First-principles data

Compound; Space group; System; Theory; Result
TiSTe; P3m1; -; rVV10; "mass density 4.806 g/cm3; mean NN distance 2.560 Å; a-axis lattice constant 3.623 Å; lattice parameter c 6.309 Å; mean distance d_avg of the 3 nearest atoms from the Ti site 2.425 Å"
molybdenum iron phosphide MoFeP₂; P-3m1; -; DFT (PBE); "mass density 6.716 g/cm3; mean NN distance 2.313 Å; a-axis lattice constant 3.271 Å; lattice parameter c 5.705 Å; mean distance d_avg of the 6 nearest atoms from the Fe site 2.256 Å"
monoclinic disodium carbonate; -; +3.6% biaxial strain parallel to (100), zero out-of-plane strain; HSE06@PBE; computed smallest direct gap 5.382 eV
18R-zinc monosulfide; -; uniaxially strained by -1% along [0001]; Stillinger-Weber (force field); "energy relative to the unstrained structure 0.416 meV atom⁻¹; uniaxial tensile stress (negative in compression) -0.681 GPa"